| Compound | Case | Method | Remark | Result |
|---|---|---|---|---|
| near-interfacial V_O (F added) in HfO₂/Si(001) | 0.3 Å into the amorphous HfO2 from interface 1, the upper (001) face of Si against HfO2 | HSE06 | one site in one model; one charge is only metastable; this method missed its lab check | E_t − E_v (+1/0), Si 1.62 eV; E_t − E_v (+1/-1), Si 1.19 eV |
| Si (elemental silicon) | Se_Si–Zn_Si, charge 0, atom: Se with 3 Si at 2.45 Å and 1 Zn at 2.63 Å, part of the defect | HSE06 ΔSCF on r2SCAN geometries | such values missed their lab check, which had only other elements; one k-point can split like atoms by about 0.3 eV; less sure, as charge may have moved towards the hole | ΔE_B(Se 3d) relative to Se_Si (q = 0) 0.48 eV |
| a-In–Ga–Zn–O with cation ratio In:Ga:Zn = 4:1:1 | In atom (neighbours O at 2.11, 2.15, 2.16, 2.17 and 2.20 Å; nearest metal Ga at 3.22 Å; 6.38 Å from the defect) at an O vacancy holding one H (charge 0; as H on metal; the missing O was bonded to 2 In, 1 Ga and 1 Zn; nearest metals Zn at 2.0 Å, In at 2.3 Å, In at 2.3 Å, Ga at 2.3 Å and Ga at 3.3 Å) | r²SCAN | a learned potential made the glass; it may ionize in a larger cell; this form is never the stable one in HSE06 | atomic s spin population ρ_s in the PAW sphere 0.005 electrons; p-projected spin density integrated over the atomic PAW sphere 0.002 electrons; l = 2 spin population in the atom's PAW augmentation sphere 0.001 electrons |
| cyclo-CH₂CHCHCHCHCH adsorbed on Ir(211) | - | rev-vdW-DF2 | this method missed its lab check | formation energy relative to CH₄(g) and H₂(g) 3.39 eV |
| underdense amorphous InGaZnO₄ of density 5.53 g/cm³ | O atom (bonded to 2 In and 2 Zn at 2.01 to 2.16 Å), quenched, defect-free, sample ID 1 | HSE06 on r2SCAN geometries | such values missed their lab check; a learned potential made the glass | ¹⁷O quadrupole coupling constant (C_Q) -3.79 MHz |
| aqueous cleavage of the Si-O bond of Si(OSi(OH)3)2(OH)-OSi(OH)3 (a cluster model of SiO2) by OH⁻ | 3 additional explicit water molecules, 1 M etchant, associative mechanism | ωB97M-V/SMD//B3LYP-D4 | this method missed its lab check | electronic energy ΔE of the product complex referenced to the free reactants -114.9 kJ mol⁻¹ |
| atomic H adsorbed on TiN(111), with a full layer of F in the places of the next N | adsorbate loading of 1.08 per nm² | RPBE | an idealized termination; a bond of the surface opens | shortest interfacial H-Ti bond, adsorbate H to substrate Ti 1.78 Å |
| interstitial oxygen in amorphous indium zinc oxide (In:Zn = 5:1) | at a site where it rests at charge 0 as a peroxide ion, with O bonded to Zn at 1.98 Å, Zn at 2.05 Å, In at 2.22 Å, and O bonded to Zn at 2.01 Å, In at 2.42 Å, In at 2.44 Å, Fermi level at the conduction band minimum, against ½O2 | DD-PBE0 | a learned potential made the glass; not checked against measurements, and a related check on crystals missed; a single hole may be bound too weakly; one site in one model | E_f (q = -1) 0.47 eV |